Task: estimate the PBEsol + harmonic transition-state theory on rescaled r²SCAN geometries and vibrations result for He migration by the interstitial mechanism in Pd (Fm-3m) (under 1 bar of He, as if the solution stayed dilute and no compound formed) (remark: not checked against measurements; run without spin, though r2SCAN would give the crystal moments; rough, as the barrier is comparable to kT).
Answer: log10 of the permeability in atoms/(m s) (100 °C) -37.4, log10 of the permeability in atoms/(m s) (400 °C) -13.5 and log10 of the permeability in atoms/(m s) (800 °C) -2.4